First-principles data

compound	symmetry	system	experimental value	functional	calculated band gap E<sub>g</sub> [eV]
SrCa<sub>2</sub>F<sub>6</sub>	P-3m1	-	-	PBE	6.8
Li<sub>2</sub>RhIn	F-43m	at a pressure of 5 GPa	-	PBE	0.0
NiSi<sub>2</sub>	Fm-3m	under +1.8% shear between [001] and [110]	-	PBEsol	0.0
orthorhombic GeS	Pnma	+1% (100) biaxial strain	unstrained GeS (B16, Pnma): band gap = 1.77 eV	PBE0@PBE	2.5